Formula & Space group & Theory & Result \\
\hline
tetragonal MgHfAuIn & P4mm, #99 & r2SCAN meta-GGA & cell volume per atom 20.1 A^3/atom \\
Mg14FeCrO16 & Pmmm & r2SCAN+U & energy offset ΔE to the next same-spin valence band 1.51 eV \\